Simulation summary

H/Si0.5Ge0.5(100)-(2×1) with two H per dimer, one on each atom, W atom (in F5W; bonded to 5 F, and to Si of the surface) of the adsorbed product of the step Si-H* + WF6 → Si-WF5* + HF, coverage 0.82 per nm² | r²SCAN ΔSCF on r²SCAN+rVV10 geometries (remark: its lab check passed, but had no case like this; one random arrangement of the alloy; its calibration, in a metal, may not carry over; the product may have lower forms; less sure, as electrons probably drifted into a level that the hole pulls down; less sure for a transition metal in a compound) | W 4f7/2 core-level binding energy (CLBE, from the surface's pre-adsorption vacuum level, aligned to one measured peak): 40.02 eV
rutile germanium oxide, mercury atom occupying a germanium lattice site, charge -1, spin 1/2, about D2h symmetry, nucleus: O with 2 Ge at 1.78 Å and 1 Hg at 2.15 Å, 2.15 Å from the atom with the most spin, mean of 2 alike | hybrid DFT (HSE06) | ¹⁷O A-tensor eigenvalue of smallest magnitude: 13.9 MHz | intermediate-magnitude principal value of the ¹⁷O hyperfine tensor: 14.1 MHz | principal component of A(¹⁷O) with the largest absolute value: 15.4 MHz | core correction A_1c to the ¹⁷O Fermi-contact hyperfine coupling: -0.64 MHz
amorphous multicomponent oxide with In, Ga and Zn cations in a mole ratio of 3:1:1, In atom (bonded to 5 O; to 6 O without the defect; 2.28 Å from the defect) at an O vacancy with one H 2.8 Å away (charge -1; as H on metal; the missing O was bonded to 3 In; the metals nearest to the vacant site are In at 1.6 Å, In at 1.8 Å, In at 2.3 Å, In at 3.2 Å and Ga at 3.6 Å) | DFT (r2SCAN) (remark: not checked against measurements; a learned potential made the glass; it may ionize in a larger cell; metals trap two of the electrons, and in HSE06 such forms are almost never as stable as charge +1; without the cell's charged background, about 0.2 eV higher per unit of positive charge; with the core hole its sign may differ) | initial-state chemical shift of the In 1s binding energy from its mean in the defect-free film: 0.25 eV | initial-state chemical shift of the In 1s XPS binding energy from the same atom's defect-free value: 0.67 eV
reaction Ir(cod)(Cp)* + H* → Ir(cod)* + CpH* on Ir(211) precovered with 5.5 H per nm², 1.82 nm² cell, cod: 1,5-cyclooctadiene | RPBE//rev-vdW-DF2 (remark: an adsorbate's ring lies on the surface, and has nearly left its metal; the barrier may be far too high, as the path may not begin at the reactant's lowest pose; the path may rise further; the barrier may be too low, as DFT didn't follow the whole path; only an estimate, as no saddle converged) | E_act vs. separately adsorbed reactants: 0.85 eV
the reactant complex of the gas-phase protolysis NbH3Cp2 + HCl → NbH3CpCl + CpH, singlet | r²SCAN-D4//ωB97X-D3(BJ) (remark: not checked against measurements) | 298 K enthalpy referenced to the isolated reactants: -32.7 kJ/mol
amorphous indium zinc oxide with an atomic In:Zn ratio of 1:1, Zn atom (bonded to 4 O; 3.69 Å from the defect) at an O vacancy (charge +2; the missing O was bonded to 1 In and 2 Zn; nearest metals Zn at 2.1 Å, Zn at 2.1 Å, In at 2.5 Å, In at 3.4 Å and Zn at 3.5 Å) | DFT (r2SCAN) (remark: such values missed their lab check; a learned potential made the glass) | C_Q (e²qQ/h) of ⁶⁷Zn: 24.5 MHz | η (EFG): 0.77
V_O near the SiO2/4H-SiC(1-100) interface, 2.0 Å into the amorphous SiO2 from interface 1, at a site bonded to 2 Si | TASK (remark: one site in one model; one charge is only metastable; a nearby site is lower; a lower state of another sort isn't counted; the same calculation in HSE06 missed its lab check) | +2/0 CTL referenced to the 4H-SiC VBM: -0.54 eV | +1/0 CTL referenced to the 4H-SiC VBM: -0.92 eV
clean Mo(110) surface, C atom (in C8H21N2Si; bonded to 3 H and C; one of 6 alike) of reacted SiH2(NHtBu)2 (split into C8H21N2Si (on Mo) and H (on Mo)), coverage 0.65 per nm² | RPBE ΔSCF on r²SCAN+rVV10 geometries (remark: not checked against measurements; other products may be lower) | core-level C 1s binding-energy shift (relative to C bonded to 3 H and C in gaseous SiH2(NHtBu)2, after adding the adsorbate-free surface's work function): -1.01 eV
the aqueous oxidation of the Si-H bond of SiH(OH)2-H by HO2⁻, 3 further explicit waters, etchant at 1 mol/L, multistep oxidation | ωB97M-V/SMD//B3LYP-D4 (remark: this method missed its lab check; probably too high, as this functional overestimates saddles with a long O-O bond) | gas-phase electronic contribution to the activation free energy at 25 °C: 65.7 kJ/mol | continuum solvation correction ΔΔG_solv to the free-energy barrier at 25 °C: -3.2 kJ/mol | ZPE part of the Gibbs barrier (25 °C): -3.2 kJ/mol | ΔH_therm contribution to ΔG‡(25 °C): -2.7 kJ/mol | entropy term (-TΔS) of the free energy barrier at 25 °C: 8.5 kJ/mol
β-Si3N4(0001) with 6.0 NH2 and 6.0 NH per nm², band of the rock of NH2 bonded to Si (4 modes per cell) at the reacting site before the step Ru(chd)(CO)3 → Ru(chd)(CO)2* + CO (chd = 1,3-cyclohexadiene), 1.5 nm² cell | DFT-PBEsol (remark: such values missed their lab check in r2SCAN+rVV10; less sure, as it couples to atoms that were held) | harmonic freq. (intensity-weighted avg.): 879 cm⁻¹
θ-Al2O3 [C2/m], N on O's site, on the O site with 3 Al neighbours at a mean 1.79 Å, net spin 1 μB at charge 0 and 0 μB at charge -1, in a metastable form at charge -1 | HISS | configuration-coordinate difference ΔQ between the q = 0 and q = -1 equilibrium geometries: 1.35 amu^½ Å | largest atomic displacement between the 0 and -1 charge states: 0.14 angstrom
substitutional P at the Si dangling-bond site (three C neighbours) near the interface between Al2O3 and 4H-SiC(0001), 0.9 Å into the 4H-SiC from interface 1, the Si face, (0001), of 4H-SiC against Al2O3 | DFT (r2SCAN) (remark: one site in one model; shallow levels aren't counted) | thermodynamically stable charge state with E_F at the 4H-SiC valence band maximum: 1 e | stable charge state for E_F at the 4H-SiC conduction band minimum: 0.00 e
the gas-phase dissociative ionization e⁻ + ScEt2(NH2) → ScEt(NH2) + C2H5⁺ + 2 e⁻ | B2GP-PLYP-D3(BJ)//ωB97X-D3(BJ) (remark: not checked against measurements) | thermochemical threshold at 0 K: 10.93 eV
La substituting for Si near the interface between Si4O5N2 and Si(001), 1.5 Å into the amorphous Si4O5N2 from interface 2, at a site bonded to 1 N + 3 O | hybrid DFT (HSE06) (remark: one site in one model; one charge is only metastable; this method missed its lab check; includes rebonding) | unrelaxed charge transition level (+1 → 0, initial-state geometry) with respect to the valence band top of Si: 0.19 eV | relaxation energy after the vertical transition from charge +1 to 0: 0.47 eV | configuration-coordinate difference ΔQ between the +1 and 0 charge states: 10.4 amu^½ Å
single interstitial Au atom in a-HfSiO4, Fermi level at mid-gap | DD-PBE0 on r²SCAN geometries (remark: not checked against measurements; a learned potential made the glass) | thermodynamically stable charge state: 1 e
amorphous In-Ga oxide (In:Ga = 1:1), O atom (bonded to 2 In and 1 Ga; 2.14 Å from the defect) at interstitial H (charge -1; as a hydroxyl; nearest metals In at 2.4 Å, Ga at 2.6 Å, In at 2.8 Å, Ga at 3.1 Å and Ga at 3.3 Å) | DFT (r2SCAN) (remark: such values missed their lab check; a learned potential made the glass; metals trap two of the electrons, and in HSE06 such forms are almost never as stable as charge +1) | C_Q(¹⁷O): 4.85 MHz | η (EFG): 0.77
a-SiO2, 2.1 –OSiMe3 + 2.1 –OH per nm², recoil ejection of Si(OH)2 from the surface, kick along the outward normal to the group Si(OH)2 as a whole, which has 2 Si-O bonds to the surface and whose Si lies 4.83 Å below the highest atom, 1.45 nm² cell at 0 K, one trajectory after a recoil of 17.43 eV, the departing fragment being the kicked atoms with any ligands that hung on them, less any that have broken away | r²SCAN molecular dynamics (remark: may be off, as the trajectory didn't conserve energy well; a learned potential made the glass) | departing fragment's kinetic energy normal to the surface at 340.7 fs: 0.21 eV | departing fragment's kinetic energy normal to the surface at 395.72 fs: 0.17 eV | departing fragment's kinetic energy normal to the surface at 454.26 fs: 0.44 eV | departing fragment's kinetic energy normal to the surface at 501.87 fs: 0.20 eV
the gas-phase ligand exchange Mo(CH3)Cl3 + Al(CH3)3 → Mo(CH3)2Cl2 + Al(CH3)2Cl | ωB97X-D3(BJ) | reacting Mo-Cl bond length in reactant 1: 2.23 angstrom | first-reactant Mayer bond order for the Mo–Cl bond that undergoes reaction: 1.08 | Hirshfeld atomic charge on molybdenum in reactant 1: 0.62 e | separation between the Al and C atoms of the second reactant's reacting bond: 1.96 angstrom | MBO of the reacting Al–C bond in reactant 2: 1.05 | charge on the aluminum centre in the second reactant by Hirshfeld partitioning: 0.59 e
fragmentation of surface-bound SiCl3CH2CHCH2 into CH2CHCH2 and SiCl3 adsorbates on NiSi(010) (Ni and Si in the terminating layer, unit cell edges b < a < c) | optB88-vdW//rev-vdW-DF2 (remark: not checked against measurements) | ΔE of reaction with adsorbates at infinite separation: -0.16 eV
polar orthorhombic hafnium dioxide [#29], complex formed by a lanthanum atom occupying a hafnium lattice site and an oxygen vacancy defect, charge 0, spin 1/2, on the O site with 3 Hf at a mean 2.10 Å, about C1 symmetry, nucleus: La with 7 O at 2.30 to 2.82 Å, part of the defect, 3.68 Å from the atom with the most spin | PBEsol on HSE06 geometries (remark: hardly checked against measurements for such a metal; the electron may be partly the host's own; the isotropic part lacks core polarization) | A_iso(¹³⁹La): 382 MHz | b(¹³⁹La) (A∥ = a_iso + 2b): 44.2 MHz
gas-phase dissociation NiH(iPr-amd) → NiH + iPr-amd, iPr-amd: N,N'-diisopropylacetamidinato | r²SCAN-D4//ωB97X-D3(BJ) (remark: not checked against measurements) | bond strength (BDE, 0 K): 3.23 eV
gaseous tBu-amd, name: the neutral radical of the N,N'-di-tert-butylacetamidinato ligand | G0W0@ωB97X-D3(BJ)//ωB97X-D3(BJ) (remark: not checked against measurements) | electron binding energy of occupied level 19, numbered downward from the highest with degenerate levels taken together: 15.7 eV | electron binding energy of occupied level 20, numbered downward from the highest with degenerate levels taken together: 16.1 eV | electron binding energy of occupied level 21, numbered downward from the highest with degenerate levels taken together: 16.6 eV | electron binding energy of occupied level 22, numbered downward from the highest with degenerate levels taken together: 18.5 eV | electron binding energy of occupied level 23, numbered downward from the highest with degenerate levels taken together: 19.5 eV | electron binding energy of occupied level 24, numbered downward from the highest with degenerate levels taken together: 19.6 eV
hydroxylated rutile SnO2 (110) surface with terminal and bridging OH densities of 4.7 and 4.7 nm⁻² respectively, reaction OH* + N2H4 → NHNH2* + H2O (surface group's replacement), 1.29 nm² cell | r²SCAN+rVV10 (remark: other bonds change too; sensitive to the slab's thickness) | difference in zero-point energy between the separated products and the separated reactants (products minus reactants): 0.02 eV
a bilayer of WSSe (Se-W-S from the bottom) on WSSe (S-W-Se from the bottom) in AbA BcB stacking, at -2% biaxial strain, sites lettered from the bottom, anions in capitals | optB86b-vdW (remark: not checked against measurements) | energy of the valence band top measured from the vacuum level above: -5.898 eV | conduction band edge with respect to the vacuum level above the slab: -4.457 eV
amorphous multicomponent oxide with In, Ga and Zn cations in a mole ratio of 1:2:1, O atom (of a hydroxyl; neighbours Ga at 1.90 Å (which has 4 O), Ga at 1.95 Å (5 O); H at 0.967 Å; 0.97 Å from the defect) at interstitial H (charge +1; as a hydroxyl; nearest metals Ga at 2.4 Å, Ga at 2.5 Å, Zn at 2.9 Å, In at 3.1 Å and Ga at 3.2 Å) | r²SCAN ΔSCF (remark: a learned potential made the glass; without the cell's charged background, about 0.2 eV higher per unit of positive charge) | O 1s core-level binding energy shift relative to the O average in the defect-free film: 2.20 eV
HZO [#7], complex formed by a lanthanum atom occupying a zirconium lattice site and an yttrium atom occupying a hafnium lattice site, polar orthorhombic phase, Hf and Zr in alternate (001) planes, charge -1, spin 1/2, about C1 symmetry, nucleus: O with 1 Zr at 2.10 Å, 2 Hf at 2.12 to 2.28 Å and 1 La at 2.45 Å, 4.7 Å from the atom with the most spin | r²SCAN on HSE06 geometries (remark: this charge is never the stable one) | ¹⁷O quadrupole coupling constant: -1.48 MHz | spin density integrated over the atom's Voronoi cell: 0.023 electrons
amorphous InGaZnO4 with 6.9 OH per nm², O atom (in C8H20N2OTa; bonded to H and Ta, and to Ga of the surface) of the adsorbed product of the step O-Ta(NtBu)(NEt2)2* + H2O → O-Ta(NtBu)(NEt2)(OH)* + HNEt2 (earlier: Ta(NtBu)(NEt2)3 binds at O-H and loses NEt2 as HNEt2), coverage 0.86 per nm² | r²SCAN ΔSCF on r²SCAN+rVV10 geometries (remark: not checked against measurements; one small patch, and a learned potential made the glass; the surface is metastable, as it has a lower form; the product may have lower forms) | O 1s XPS peak shift in binding energy, referenced to O with 2 bonded H neighbours in H2O vapour: -3.01 eV | O 1s initial-state shift vs. O bound to 2 H in H2O(g): 0.10 eV | final-state effect on the O 1s core-electron binding energy shift from O bonded to 2 H in gaseous H2O: -3.11 eV
Ge-Ge bond-breaking attack of OH⁻(aq) on the Ge(GeH3)(OH)2-GeH3 cluster model of germanium, 6 further explicit waters, etchant at 1 mol/L, associative path | PBE0-D3(BJ)/SMD//B3LYP-D4 (remark: this method missed its lab check) | free energy of the product complex with respect to the isolated reactants at 25 °C: -4.6 kJ/mol
Si(110) terminated with one H per outermost Si atom, etch step (*Si)(*SiH)SiBr2 + Br(g) → (*SiH)SiBr3 + *Si• (Br• breaking the Si-Si back bond; once the site has reacted with 1 HBr), 1.25 nm² cell | RPBE//r²SCAN+rVV10 (remark: not checked against measurements; without the halogen atom's spin-orbit coupling) | reaction energy relative to the separated reactants: -2.63 eV
reaction Rh(acac)(CO)2* + H* → Rh(CO)2* + Hacac* on Rh(100), Hacac: acetylacetone (enol), acac: acetylacetonate | harmonic transition-state theory on rev-vdW-DF2 (remark: this method missed its lab check on barriers; DFT didn't follow the whole path) | log10 of the forward rate coefficient in s⁻¹ per surface site at 200 °C, for unit coverages of the reactants: -1.8 | log10 of the forward rate coefficient in s⁻¹ per surface site at 300 °C, for unit coverages of the reactants: 1.0 | log10 of the forward rate coefficient in s⁻¹ per surface site at 400 °C, for unit coverages of the reactants: 2.9 | log₁₀(k_−1/s⁻¹), reverse step, per site with θ = 1 for each reacting adsorbate, T = 300 °C: 2.9
CoCl2(10-14) slab with one more CoCl2 unit, reaction Co* + DME(g) → Co(DME)* (DME = 1,2-dimethoxyethane) at the added Co atom (originally bonded to 4 Cl), 1.49 nm² cell | HSE06-D3(BJ)//r²SCAN+rVV10 (remark: not checked against measurements) | energy change on ligand uptake: -1.70 eV
4H-silicon carbide [#186], indium atom occupying a carbon lattice site, 4H polytype, hexagonal (h) C site, charge +1, 2 unpaired electrons | r²SCAN + T-matrix (remark: not checked against measurements; the defect's scattering is probably a little low; a charged defect's resonance can depend on the cell's size; leaves out scattering by the defect's spin or reorientation) | first (lowest) phonon-scattering resonance frequency, from phase shifts, whether sharp or broad: 3.1 THz